DFT results

| formula | symmetry | system | functional | d$_{min}$(Cl-Mo) [Å] | d$_{min}$(Cl-P) [Å] | shortest distance from Cl to any Mo site of the undistorted host lattice [Å] |
|---|---|---|---|---|---|---|
| molybdenum phosphide | P-6m2 | Cl interstitial defect, most favorable position, Cl surrounded by 3 Mo and 6 P atoms | r2SCAN | 2.20 | 2.60 | 1.87 |